Computed values

Crystal & Case & Theory & Shortest N_ads–La_surf bond distance [Å] & Largest change in Si–N bond distance upon adsorption [Å] \\
\hline
SiMe3(NHSiMe3) adsorbed on bare hexagonal La2O3(0001) & coverage 0.83 per nm², intact & r²SCAN+rVV10 & 3.15 & 0.026 \\